First-principles data

According to DFT (PBEsol), intermetallic Au6Ag (P4/mmm, no. 123) has an elastic modulus C33 of 175.7 GPa, an elastic modulus C44 of 48.90 GPa, a Poisson's ratio from the Hill-averaged bulk and shear moduli of 0.389, a longitudinal sound velocity v_l (polycrystalline) of 3.393 km/s, an aggregate shear-wave velocity V_S of 1.445 km/s and a Debye temperature (elastic) of 184.7 K.

At the PET-OMAD-S (machine-learned potential) level, AlGa6AsSb6 (Imm2, no. 44) (-0.5% [100] uniaxial strain) shows an atomic volume of 28 A^3/atom.

At the DFT (PBEsol) level, Ba2RhNbO6 (Fm-3m) shows a theoretical lowest direct band-gap energy E_dir of 0.992 eV.

At the DFT (PBEsol) level, SrCa3Zn6Ga2 (R3m) shows a lowest zone-center optical phonon frequency (negative if imaginary) of 71.56 cm^-1.

According to hybrid DFT (HSE06), gallium tantalate (Pnc2, no. 30) has a theoretical lowest direct band-gap energy E_dir of 5.276 eV.

At the DFT-LDA level, BaPdAlSi2 (barium palladium aluminum silicide) (I-4m2, no. 119) shows a formation energy of -0.6 eV atom⁻¹.

According to DFT (PBEsol), CdIn2PbO6 (cadmium indium lead oxide) (R3, no. 146) has a theoretical lowest direct band-gap energy E_dir of 0.239 eV.

At the DFT (PBEsol) level, Be3HgTe4 (beryllium mercury telluride) (P-43m, no. 215) shows an atomic volume of 25 A^3/atom.

At the HISS level, IrIn6 (P4/mmm) (at 4 GPa) shows an atomic volume of 22 A^3/atom.

At the rVV10 level, PtNiTe4 (platinum nickel telluride) (P2/m, no. 10) shows a lowest zone-center optical phonon frequency (negative if imaginary) of 67.27 cm^-1.

At the r2SCAN+rVV10 level, NiCu (Amm2) shows a N(E) within ~0.2 eV of E_F of 0.933 states/eV per atom, a spin polarisation in the vicinity of the Fermi level of -61.62 % and a highest spin magnetic moment among all atomic sites of 0.520 μ_B.

At the MACE-MPA-0 (machine-learned potential) level, Hf2Rh6C (hafnium rhodium carbide) (Fm-3m, no. 225) shows an atomic volume of 14 A^3/atom.